formula  system  method  remark  forward barrier from the adsorbed state [eV]  barrier height relative to the separated reactants [eV]  activation energy of the reverse reaction [eV]  E$_{a}$,overall (largest value of later-state energy minus earlier-state energy) [eV]
amorphous SiO$_{2}$ with a surface F coverage of 4.1 nm⁻²  etch step (*O)2SiF2 + CHF3(g) → (*O)SiF3 + *OCHF2 (CHF3 breaking the Si-O back bond; once the site has reacted with 1 HF), at the Si that starts bonded to F at 1.56, F at 1.57, O at 1.60 and O at 1.60 Å, whose 1.60 Å bond breaks, 1.45 nm² cell  r2SCAN+rVV10  this method missed its lab check on barriers; one patch of a glass that a learned potential made; one site of one small amorphous model; the surface is metastable, as it has a lower form  2.48  2.07  2.50  2.48